lithium triniobate [C2/c] was studied in r²SCAN, where its electron density-of-states effective mass equals 2.7 mₑ, its 300 K effective density of conduction-band states N_C equals 1.1e+20 per cm³, its energy difference between the first and second conduction bands equals 0.13 eV, its m_h equals 2.9 mₑ, its hole density-of-states effective mass equals 4.0 mₑ and its valence-band effective DOS at 300 K equals 2e+20 per cm³.
Within HSE, Ra2MgAs2 [Ibam] is found to have a calculated E_g of 1.31 eV.
PtIn [C2/m] was studied in r²SCAN, where its Drude plasma energy ħΩ_p equals 4.90 eV, its root-mean-square Fermi velocity equals 7.14 ×10⁵ m/s, its λ × ρ_0 equals 15.9 ×10⁻¹⁶ Ω m², its minimum plasma energy ħω_p equals 3.32 eV, its highest plasma frequency ω_p in any direction equals 6.38 eV and its resistivity–mean free path product along the best axis equals 10.2 ×10⁻¹⁶ Ω m².
Within r²SCAN, UTcC2 [Pnma] is found to have a NN Tc–C separation of 2.11 Å and a NN U–C separation of 2.38 Å.
Within r²SCAN+U, TlSn2MoF8 [P-1] is found to have an electron effective mass along an axis tilted 20 degrees from [11−1] of 0.39 mₑ, an electron effective mass along an axis tilted 26 degrees from [1−11] of 0.73 mₑ and an electron effective mass along an axis tilted 11 degrees from [011] of 2.0 mₑ.
ZnMnGa4Se8 [P-4] was studied in r²SCAN+rVV10, where its V_zz(Zn) equals 0.78 ×10²¹ V/m², its quadrupole asymmetry parameter for zinc equals 0.00, its Zn quadrupolar coupling constant C_Q (absolute value) equals 2.31 MHz, its highest Zn NQR frequency equals 0.692 MHz, its V_zz(Mn) equals 0.56 ×10²¹ V/m² and its quadrupole asymmetry parameter for manganese equals 0.01.
The 119Sn Mössbauer effect in BaAu2SnS4 [C2221] was studied in r²SCAN+rVV10, where its Sn isomer shift relative to CaSnO3 or SnO2 equals 1.53 mm/s, its Sn Mössbauer ΔE_Q equals -0.21 mm/s, its V_zz(Sn) equals 2.48 ×10²¹ V/m² and its quadrupole asymmetry parameter for tin equals 0.19.
CsYI4 [C2/c] was studied in r²SCAN+rVV10 shifted to the HSE06 gap, where its absorption threshold for vertical transitions at α = 1 μm⁻¹ equals 4.11 eV, its calculated absorption onset relative to the band gap equals 0.16 eV, its absorption threshold for vertical transitions at α = 10 μm⁻¹ equals 4.28 eV, its absorption coefficient at 589 nm from direct transitions equals 0.00 per μm and its ideal solar cell efficiency for a 0.5 μm thick absorber with direct absorption only equals 0.0 %.